{"formula": "Ta at the Σ9 (221)[1-10] symmetric tilt grain boundary in fcc Cu", "case": "one solute atom per 0.77 nm²", "xc": "RPBE", "remark": "only its sign in r2SCAN was checked against measurements", "free-surface minus interface segregation energy per solute atom (Rice-Wang, negative = embrittling), with the most stable site on either fracture surface [eV]": -0.10}